First-principles data

Within DD-r2SCAN, the Ge vacancy (V_Ge) in quartz-type GeO2 (net magnetization 1 μB (q = -1), 0 μB (q = -2), metastable geometry for q = -1) (remark: one charge is never the lowest (negative U); such values missed their lab check) is found to have a relaxation energy (charge -1, from the geometry of charge -2) of 2.42 eV and a relaxation energy (charge -2, from the geometry of charge -1) of 1.85 eV.
Within DD-r2SCAN, Co on Ti's site in anatase TiO2 (I41/amd) (net spin 3 μB at charge +2 and 2 μB at charge +1, in a metastable form at charge +1) (remark: the same atoms are lower as another defect; the spin is unsure; such values missed their lab check) is found to have a relaxation energy (charge +2, from the geometry of charge +1) of 0.72 eV, a Huang Rhys factor (charge +2, from the geometry of charge +1) of 14, an effective phonon energy (charge +2, along the +2/+1 configuration coordinate) of 42 meV, a relaxation energy (charge +1, from the geometry of charge +2) of 0.81 eV, a Huang Rhys factor (charge +1, from the geometry of charge +2) of 15 and an effective phonon energy (charge +1, along the +2/+1 configuration coordinate) of 43 meV.
Within r²SCAN, vanadium (V, which isn't a vacancy) on Y's site in cubic Y2O3 (Ia-3) (on the Y site with 6 O neighbours at a mean 2.28 Å, net spin 1 μB at charge +1 and 2 μB at charge 0) (remark: such values missed their lab check) is found to have a relaxation energy (charge +1, from the geometry of charge 0) of 1.04 eV, a Huang Rhys factor (charge +1, from the geometry of charge 0) of 17, an effective phonon energy (charge +1, along the +1/0 configuration coordinate) of 56 meV, a relaxation energy (charge 0, from the geometry of charge +1) of 1.09 eV, a Huang Rhys factor (charge 0, from the geometry of charge +1) of 19 and an effective phonon energy (charge 0, along the +1/0 configuration coordinate) of 52 meV.
Within HISS, a Se dopant on an O site (Se_O) in bixbyite In2O3 (Ia-3, #206) (total spin moment of 0 μB in the +2 charge state and 1 μB in the +1 charge state) (remark: one charge is never the lowest (negative U); such values missed their lab check) is found to have a relaxation energy (charge +2, from the geometry of charge +1) of 2.15 eV, a Huang Rhys factor (charge +2, from the geometry of charge +1) of 55, an effective phonon energy (charge +2, along the +2/+1 configuration coordinate) of 37 meV and an effective phonon energy (charge +1, along the +2/+1 configuration coordinate) of 23 meV.
C on Si's site next to C on Si's site in diamond cubic Si (Fd-3m) (net spin 0 μB at charge 0 and 1 μB at charge -1) was studied in DD-r2SCAN (remark: the spin is unsure; may be a broken-symmetry spin state; the pair isn't bound at some charges; such values missed their lab check), where its relaxation energy (charge 0, from the geometry of charge -1) equals 0.09 eV, its Huang Rhys factor (charge 0, from the geometry of charge -1) equals 2.6, its effective phonon energy (charge 0, along the 0/-1 configuration coordinate) equals 35 meV, its relaxation energy (charge -1, from the geometry of charge 0) equals 0.08 eV, its Huang Rhys factor (charge -1, from the geometry of charge 0) equals 2.3 and its effective phonon energy (charge -1, along the 0/-1 configuration coordinate) equals 34 meV.
Sn on Ga's site next to a vacancy of O in beta-Ga2O3 (C2/m) (on the Ga site with 6 O neighbours at a mean 2.00 Å and the O site with 4 Ga neighbours at a mean 2.01 Å, net spin 1 μB at charge +2 and 0 μB at charge +1, in a metastable form at charge +2 and +1) was studied in HSE06 (remark: one charge is never the lowest (negative U); the pair isn't bound at some charges; such values missed their lab check), where its relaxation energy (charge +2, from the geometry of charge +1) equals 1.31 eV, its Huang Rhys factor (charge +2, from the geometry of charge +1) equals 50, its effective phonon energy (charge +2, along the +2/+1 configuration coordinate) equals 22 meV, its relaxation energy (charge +1, from the geometry of charge +2) equals 1.15 eV, its Huang Rhys factor (charge +1, from the geometry of charge +2) equals 44 and its effective phonon energy (charge +1, along the +2/+1 configuration coordinate) equals 22 meV.
Cu on Zn's site in zinc-blende ZnSe (F-43m) (net spin 1 μB at charge 0 and 0 μB at charge -1) was studied in HISS (remark: such values missed their lab check), where its relaxation energy (charge 0, from the geometry of charge -1) equals 0.22 eV, its Huang Rhys factor (charge 0, from the geometry of charge -1) equals 12, its effective phonon energy (charge 0, along the 0/-1 configuration coordinate) equals 15 meV, its relaxation energy (charge -1, from the geometry of charge 0) equals 0.23 eV, its Huang Rhys factor (charge -1, from the geometry of charge 0) equals 12 and its effective phonon energy (charge -1, along the 0/-1 configuration coordinate) equals 16 meV.
Within HSE06, Na on C's site in C (Fd-3m) (net spin 2 μB at charge +1 and 3 μB at charge 0, in a metastable form at charge +1) (remark: may be a broken-symmetry spin state; such values missed their lab check) is found to have a relaxation energy (charge +1, from the geometry of charge 0) of 0.06 eV, a Huang Rhys factor (charge +1, from the geometry of charge 0) of 0.70, an effective phonon energy (charge +1, along the +1/0 configuration coordinate) of 85 meV, a relaxation energy (charge 0, from the geometry of charge +1) of 0.06 eV, a Huang Rhys factor (charge 0, from the geometry of charge +1) of 0.69 and an effective phonon energy (charge 0, along the +1/0 configuration coordinate) of 84 meV.
Within DD-r2SCAN, a Hf dopant on a Mg site (Hf_Mg) in rock-salt MgO (total spin moment of 1 μB in the +1 charge state and 2 μB in the 0 charge state) (remark: such values missed their lab check) is found to have a relaxation energy (charge +1, from the geometry of charge 0) of 1.32 eV, a Huang Rhys factor (charge +1, from the geometry of charge 0) of 18, an effective phonon energy (charge +1, along the +1/0 configuration coordinate) of 67 meV, a relaxation energy (charge 0, from the geometry of charge +1) of 1.32 eV, a Huang Rhys factor (charge 0, from the geometry of charge +1) of 18 and an effective phonon energy (charge 0, along the +1/0 configuration coordinate) of 67 meV.
Cr on Si's site in 3C-SiC (F-43m) (net spin 1 μB at charge +1 and 2 μB at charge 0) was studied in DD-r2SCAN (remark: such values missed their lab check), where its relaxation energy (charge +1, from the geometry of charge 0) equals 0.33 eV, its Huang Rhys factor (charge +1, from the geometry of charge 0) equals 3.8, its effective phonon energy (charge +1, along the +1/0 configuration coordinate) equals 81 meV, its relaxation energy (charge 0, from the geometry of charge +1) equals 0.35 eV, its Huang Rhys factor (charge 0, from the geometry of charge +1) equals 3.9 and its effective phonon energy (charge 0, along the +1/0 configuration coordinate) equals 82 meV.
Within DD-r2SCAN, F on O's site in wurtzite BeO (P63mc) (net spin 0 μB at charge +1 and 1 μB at charge 0) (remark: one charge is never the lowest (negative U); such values missed their lab check) is found to have a relaxation energy (charge +1, from the geometry of charge 0) of 2.89 eV, a Huang Rhys factor (charge +1, from the geometry of charge 0) of 49, an effective phonon energy (charge +1, along the +1/0 configuration coordinate) of 55 meV, an effective phonon energy (charge 0, along the +1/0 configuration coordinate) of 55 meV and an emission width at 0 K (hole capture at charge 0) of 0.97 eV.
Within HISS, a N dopant on an O site (N_O) in cubic Sc2O3 (Ia-3, #206) (total spin moment of 1 μB in the 0 charge state and 0 μB in the -1 charge state) (remark: such values missed their lab check) is found to have a relaxation energy (charge 0, from the geometry of charge -1) of 1.24 eV, a Huang Rhys factor (charge 0, from the geometry of charge -1) of 22, an effective phonon energy (charge 0, along the 0/-1 configuration coordinate) of 52 meV, a relaxation energy (charge -1, from the geometry of charge 0) of 1.28 eV, a Huang Rhys factor (charge -1, from the geometry of charge 0) of 21 and an effective phonon energy (charge -1, along the 0/-1 configuration coordinate) of 56 meV.
The Sb–vacancy pair (Sb_Ge–V_Ge) in Ge-I (total spin moment of 1 μB in the 0 charge state and 2 μB in the -1 charge state) was studied in HSE06 (remark: the spin is unsure; depends on the cell's size; from an extrapolated curve; such values missed their lab check), where its relaxation energy (charge 0, from the geometry of charge -1) equals 0.04 eV and its Huang Rhys factor (charge 0, from the geometry of charge -1) equals 5.8.
Within HSE06, Ga on Hf's site next to a vacancy of O in HfZrO4 (Pc) (on the O site with 2 Hf + 1 Zr neighbours at a mean 2.11 Å, net spin 1 μB at charge +2 and 0 μB at charge +1) (remark: from an extrapolated curve; such values missed their lab check) is found to have a relaxation energy (charge +2, from the geometry of charge +1) of 1.18 eV and a Huang Rhys factor (charge +2, from the geometry of charge +1) of 36.
Within DD-r2SCAN, the Mg-vacancy pair (Mg_Hf–V_O) in baddeleyite-type HfO2 (3-fold Hf-coordinated O site, mean distance 2.08 Å, total magnetic moment 0 μB for q = +2 and 1 μB for q = +1) (remark: one charge is never the lowest (negative U); from an extrapolated curve; such values missed their lab check) is found to have a relaxation energy (charge +2, from the geometry of charge +1) of 2.78 eV.
A Cr dopant on a La site (Cr_La) in A-La2O3 (total spin moment of 2 μB in the +1 charge state and 3 μB in the 0 charge state) was studied in r²SCAN (remark: such values missed their lab check), where its relaxation energy (charge +1, from the geometry of charge 0) equals 1.43 eV, its Huang Rhys factor (charge +1, from the geometry of charge 0) equals 35, its effective phonon energy (charge +1, along the +1/0 configuration coordinate) equals 38 meV, its relaxation energy (charge 0, from the geometry of charge +1) equals 1.37 eV, its Huang Rhys factor (charge 0, from the geometry of charge +1) equals 36 and its effective phonon energy (charge 0, along the +1/0 configuration coordinate) equals 34 meV.
A Si dopant on a Sn site (Si_Sn) in cassiterite (SnO2) (total spin moment of 1 μB in the +1 charge state and 0 μB in the 0 charge state) was studied in r²SCAN (remark: one charge would lose its carrier to a band; from an extrapolated curve; such values missed their lab check), where its relaxation energy (charge +1, from the geometry of charge 0) equals 0.33 eV and its Huang Rhys factor (charge +1, from the geometry of charge 0) equals 5.7.
Within DD-r2SCAN, a P dopant on an Al site (P_Al) in wurtzite AlN (net magnetization 1 μB (q = +1), 0 μB (q = 0), metastable geometry for q = 0) (remark: one charge is never the lowest (negative U); such values missed their lab check) is found to have a relaxation energy (charge +1, from the geometry of charge 0) of 2.11 eV and a relaxation energy (charge 0, from the geometry of charge +1) of 2.40 eV.
The Ge-Na pair (Ge_Si–Na_i) in alpha-quartz SiO2 (net magnetization 0 μB (q = +1), 1 μB (q = 0), metastable geometry for q = +1) was studied in r²SCAN (remark: one charge is never the lowest (negative U); such values missed their lab check), where its relaxation energy (charge +1, from the geometry of charge 0) equals 2.75 eV.
A Bi dopant on a B site (Bi_B) in cubic BAs (total spin moment of 0 μB in the +2 charge state and 1 μB in the +1 charge state) was studied in r²SCAN (remark: such values missed their lab check), where its relaxation energy (charge +2, from the geometry of charge +1) equals 0.08 eV, its Huang Rhys factor (charge +2, from the geometry of charge +1) equals 2.3, its effective phonon energy (charge +2, along the +2/+1 configuration coordinate) equals 34 meV, its relaxation energy (charge +1, from the geometry of charge +2) equals 0.08 eV, its Huang Rhys factor (charge +1, from the geometry of charge +2) equals 2.3 and its effective phonon energy (charge +1, along the +2/+1 configuration coordinate) equals 33 meV.
Within DD-r2SCAN, the C-vacancy pair (C_O–V_O) in α-Al2O3 (net magnetization 0 μB (q = +2), 1 μB (q = +1), metastable geometry for q = +2) (remark: a lower electronic state was found; such values missed their lab check) is found to have a relaxation energy (charge +2, from the geometry of charge +1) of 1.42 eV and a relaxation energy (charge +1, from the geometry of charge +2) of 3.66 eV.
Within DD-r2SCAN, S on N's site next to a vacancy of N in wurtzite GaN (P63mc) (net spin 1 μB at charge +1 and 0 μB at charge 0) (remark: such values missed their lab check) is found to have a relaxation energy (charge +1, from the geometry of charge 0) of 0.74 eV, a Huang Rhys factor (charge +1, from the geometry of charge 0) of 25, an effective phonon energy (charge +1, along the +1/0 configuration coordinate) of 25 meV, a relaxation energy (charge 0, from the geometry of charge +1) of 0.74 eV, a Huang Rhys factor (charge 0, from the geometry of charge +1) of 23 and an effective phonon energy (charge 0, along the +1/0 configuration coordinate) of 28 meV.
Within HSE06, a B interstitial (B_i) in cubic BN (net magnetization 0 μB (q = +1), 1 μB (q = 0), metastable geometry for q = 0) (remark: such values missed their lab check) is found to have a relaxation energy (charge +1, from the geometry of charge 0) of 0.79 eV, a Huang Rhys factor (charge +1, from the geometry of charge 0) of 8.0, an effective phonon energy (charge +1, along the +1/0 configuration coordinate) of 90 meV, a relaxation energy (charge 0, from the geometry of charge +1) of 0.51 eV, a Huang Rhys factor (charge 0, from the geometry of charge +1) of 5.6 and an effective phonon energy (charge 0, along the +1/0 configuration coordinate) of 78 meV.
The Al-Si pair (Al_Si–Si_N) in beta-Si3N4 (P63/m, #176) (3-fold Si-coordinated N site, mean distance 1.74 Å, total magnetic moment 1 μB for q = -1 and 0 μB for q = -2) was studied in HSE06 (remark: one charge is never the lowest (negative U); the pair isn't bound at some charges; such values missed their lab check), where its relaxation energy (charge -1, from the geometry of charge -2) equals 1.00 eV, its Huang Rhys factor (charge -1, from the geometry of charge -2) equals 24, its effective phonon energy (charge -1, along the -1/-2 configuration coordinate) equals 36 meV, its relaxation energy (charge -2, from the geometry of charge -1) equals 1.01 eV, its Huang Rhys factor (charge -2, from the geometry of charge -1) equals 23 and its effective phonon energy (charge -2, along the -1/-2 configuration coordinate) equals 38 meV.
Within r²SCAN, a Bi dopant on a Zn site (Bi_Zn) in wurtzite ZnO (P63mc, #186) (total spin moment of 0 μB in the +3 charge state and 1 μB in the +2 charge state) (remark: one charge would lose its carrier to a band; from an extrapolated curve; such values missed their lab check) is found to have a relaxation energy (charge +3, from the geometry of charge +2) of 0.42 eV and a Huang Rhys factor (charge +3, from the geometry of charge +2) of 12.
Within DD-r2SCAN, the Al-Li pair (Al_Ga–Li_Zn) in InGaZnO4 (P2/m, #10) (cation-ordered structure, total magnetic moment 1 μB for q = 0 and 0 μB for q = -1) (remark: the pair isn't bound at some charges; from an extrapolated curve; such values missed their lab check) is found to have a relaxation energy (charge 0, from the geometry of charge -1) of 1.10 eV and a Huang Rhys factor (charge 0, from the geometry of charge -1) of 29.
A P dopant on a Si site (P_Si) in sinoite (Si2N2O) (total spin moment of 0 μB in the -1 charge state and 1 μB in the -2 charge state) was studied in HSE06 (remark: it has rearranged away from the named sites; one charge is never the lowest (negative U); such values missed their lab check), where its relaxation energy (charge -1, from the geometry of charge -2) equals 2.46 eV, its Huang Rhys factor (charge -1, from the geometry of charge -2) equals 41, its effective phonon energy (charge -1, along the -1/-2 configuration coordinate) equals 57 meV, its effective phonon energy (charge -2, along the -1/-2 configuration coordinate) equals 26 meV and its emission width at 0 K (hole capture at charge -2) equals 0.58 eV.
Within r²SCAN, a Sb dopant on an In site (Sb_In) in zinc-blende InP (F-43m, #216) (total spin moment of 0 μB in the +2 charge state and 1 μB in the +1 charge state) (remark: such values missed their lab check) is found to have a relaxation energy (charge +2, from the geometry of charge +1) of 0.25 eV, a Huang Rhys factor (charge +2, from the geometry of charge +1) of 9.9, an effective phonon energy (charge +2, along the +2/+1 configuration coordinate) of 24 meV, a relaxation energy (charge +1, from the geometry of charge +2) of 0.25 eV, a Huang Rhys factor (charge +1, from the geometry of charge +2) of 10 and an effective phonon energy (charge +1, along the +2/+1 configuration coordinate) of 23 meV.
A Sb dopant on an Al site (Sb_Al) in rhombohedral perovskite LaAlO3 (total spin moment of 1 μB in the +1 charge state and 0 μB in the 0 charge state) was studied in HSE06 (remark: one charge is never the lowest (negative U); such values missed their lab check), where its relaxation energy (charge +1, from the geometry of charge 0) equals 1.51 eV, its Huang Rhys factor (charge +1, from the geometry of charge 0) equals 60, its effective phonon energy (charge +1, along the +1/0 configuration coordinate) equals 21 meV, its relaxation energy (charge 0, from the geometry of charge +1) equals 1.81 eV, its Huang Rhys factor (charge 0, from the geometry of charge +1) equals 45 and its effective phonon energy (charge 0, along the +1/0 configuration coordinate) equals 36 meV.